Simulation summary

Si substituting for O (6-fold site) in Ba3SrNb2O9 [P-3m1] (1 in 18) was studied in BLYP (remark: doubtful: it includes the strain energy of another functional's geometry), where its ΔE_sub equals 8.12 eV.
Co2NiCu2 [R-3m] was studied in PBEsol+DMFT, where its computed electronic band gap equals 0.00 eV.
MnGa2O4 [Fd-3m] was studied in DFT-PBEsol (remark: not the ground state), where its atomic volume equals 10.7 A^3/atom.
Rb2ZrCl4Br2 [I4/m] was studied in DFT-PBEsol, where its second-order elastic constant C33 equals 15.32 GPa, its second-order elastic constant C44 equals 5.02 GPa, its Poisson's ratio (Voigt–Reuss–Hill average) equals 0.296, its vL (polycrystal) equals 2.235 km s⁻¹, its transverse wave speed cT in a polycrystalline solid equals 1.204 km s⁻¹ and its elastic Debye temperature θD equals 128.1 K.
Zn-site Cd in Ag2ZnSiO4 [Pc] (1 out of 4) was studied in DFT-PBEsol, where its ΔE_sub equals 0.98 eV.
Within DFT-r2SCAN, Au-site In in CrPd9Au2 [P4/mmm] (1 out of 4) (remark: not the ground state; doubtful) is found to have a DOS near EF (about ±0.4 eV) of 1.060 states/eV per atom and a net μ_spin per cell of 6.869 μ_B.
Within DFT-r2SCAN, a neutral S interstitial in Na2In2SiS6 [Cc] (44-site supercell, all Δμ = 0 relative to the elemental phases) is found to have a ΔEf of 1.00 eV.
O-site As (3-fold site) in monoclinic HfO2 [P2_1/c] (1 out of 16) was studied in DFT-PBEsol, where its computed HOMO-LUMO energy gap ΔEHL equals 0.453 eV.
Ru-site Fe in CaRu2BGe2 [P4/mmm] (1 out of 8) was studied in DFT-r2SCAN, where its cell parameter a equals 4.121 Å, its unit-cell parameter c equals 5.503 Å, its avg. dopant–NN distance (2 neighbors) equals 2.000 Å and its relative change in volume per atom equals -1.351 %.
Te-site S (site 4 of 4) in ordered In0.625Ga0.375Te0.5Se0.5 [Pm] (1 out of 8) was studied in HSE03, where its computed HOMO-LUMO energy gap ΔEHL equals 0.846 eV.
CuAgSn8 [C222] was studied in DFT-r2SCAN (remark: doubtful), where its G_Hill equals 17.63 GPa, its Hill-averaged Young's modulus equals 47.86 GPa, its Poisson's ratio (Voigt–Reuss–Hill average) equals 0.357, its vL (polycrystal) equals 3.258 km s⁻¹, its transverse wave speed cT in a polycrystalline solid equals 1.535 km s⁻¹ and its elastic Debye temperature θD equals 176.2 K.
The (010) face of Ca2ZrO4 [Pbam] (4.9 Å thin film) was studied in WC, where its VBM depth below vacuum equals 4.54 eV.